A N dopant on an O site (site 2 of 2) in a sheet of MoO$_{2}$Cl$_{2}$ (with 25% nitrogen) was studied in r2SCAN meta-GGA, where its work function φ equals 7.84 eV. Ba3Ti2O6 (space group I4/mmm) was studied in LDA+U, where its DOS within ~0.4 eV of E$_{F}$ equals 0.360 states/eV per atom. Within PET-OMat-S (machine-learned potential), Nb3IrPt2 (space group P4/mmm) is found to have a V/N of 16.4 Å3/atom. gittinsite (CaZrSi$_{2}$O$_{7}$) was studied in rigid-ion Morse (force field), where its Hill-averaged shear modulus G$_{H}$ equals 61.09 GPa, its E$_{VRH}$ equals 162.5 GPa, its Voigt-Reuss-Hill Poisson ratio ν$_{VRH}$ equals 0.330, its isotropic aggregate V$_{P}$ equals 8.198 km/s, its transverse sound velocity v$_{t}$ of the polycrystalline aggregate equals 4.126 km/s and its θ$_{D}$ from the mean sound velocity equals 592.0 K. Sr2Pt3PdAl4 (space group P-4m2) was studied in rMGGAC, where its DOS within ~0.4 eV of E$_{F}$ equals 0.465 states/eV per atom. monoclinic La$_{2}$CuPd$_{5}$Al (space group Cm, monoclinic) was studied in r2SCAN meta-GGA, where its DOS within ~0.4 eV of E$_{F}$ equals 0.436 states/eV per atom. Within r2SCAN+rVV10, the (010) surface of BaCaO2 (space group Pnma) (9.2 Å film) is found to have an electron affinity (EA) of 1.16 eV. As measured, ZnSe (F-43m) has a band gap of 2.58 eV (298 K). orthorhombic ZnSe (space group Pmmn, orthorhombic) was studied in HSE06 hybrid DFT, where its computed minimum direct energy gap equals 2.356 eV. K2NiCl4 (space group I4/mmm) was studied in r2SCAN+rVV10, where its total magnetic moment per atom equals 0.29 μ_B/atom. Within DFT (PBEsol), a (11$\bar{2}$0)-oriented surface of trigonal AuSnBi (space group P3m1, trigonal) (slab thickness = 4.2 Å) is found to have a work function φ of 4.43 eV. Within r2SCAN meta-GGA, orthorhombic Sr$_{3}$Ca$_{3}$V$_{4}$O$_{14}$ (space group Cmmm, orthorhombic) is found to have a formation enthalpy of -3.02 eV per atom. Within r2SCAN meta-GGA, the (100) surface of IrIn3 (space group Pnma) (7.5 Å film) is found to have a specific surface energy of 1.03 J m⁻². Within r2SCAN meta-GGA, the (100) surface of AgCu2Al2 (space group P4/mbm) (10.7 Å film) is found to have a work function φ of 4.49 eV. A (0001)-oriented surface of D019 Co$_{3}$Pt (slab thickness = 8.2 Å) was studied in r2SCAN+rVV10, where its total magnetic moment per atom equals 1.56 μ_B/atom. Within r2SCAN meta-GGA, the (010) surface of RbHgF2Br (space group P21/m) (9.7 Å film) is found to have an electron affinity (EA) of 3.55 eV. A Ti dopant on an Y site in trigonal Y$_{2}$HfP$_{3}$ (space group P$\bar{3}$m1, trigonal) (1 out of 8) was studied in r2SCAN meta-GGA, where its ΔE$_{sub}$ equals 2.10 eV. A (11$\bar{2}$0)-oriented surface of rhombohedral KIrS$_{2}$ (space group R3m, rhombohedral) (slab thickness = 9.2 Å) was studied in r2SCAN+SOC, where its electron affinity (EA) equals 2.92 eV. A (111)-oriented surface of cubic Ra$_{2}$Sn (space group Fm$\bar{3}$m, cubic) (slab thickness = 4.9 Å) was studied in WC (remark: doubtful: it includes the strain energy of another functional's geometry), where its specific surface energy equals 0.31 J m⁻². Within SevenNet-0 (machine-learned potential), orthorhombic Ta$_{5}$W$_{6}$Mo (space group Immm, orthorhombic) is found to have a V/N of 16.9 Å3/atom. rhombohedral TiNbC (space group R3m, rhombohedral) was studied in AM05, where its DOS within ~0.2 eV of E$_{F}$ equals 0.744 states/eV per atom and its mean Fermi speed equals 3.281 10⁵ m/s. Within DFT-LDA, orthorhombic Ti$_{4}$GeN$_{2}$ (space group Cmcm, orthorhombic) is found to have a DOS within ~0.4 eV of E$_{F}$ of 0.502 states/eV per atom. A neutral Y vacancy (site 3 of 4) in monoclinic Y$_{6}$ScInN$_{8}$ (space group P2/m, monoclinic) (32-site supercell, all Δμ = 0 relative to the elemental phases) was studied in DFT-LDA (remark: doubtful: it includes the strain energy of another functional's geometry), where its E$_{f}$ equals 9.56 eV. Within r2SCAN+rVV10, a 2D sheet of monoclinic Hf$_{2}$Pt$_{3}$S$_{7}$Se$_{3}$ (space group Cm, monoclinic) (1L) is found to have an electron affinity (EA) of 4.80 eV. A neutral U vacancy in rhombohedral UCaO$_{4}$ (space group R$\bar{3}$m, rhombohedral) (24-site supercell, all Δμ = 0 relative to the elemental phases) was studied in r2SCAN meta-GGA, where its E$_{f}$ equals 22.71 eV.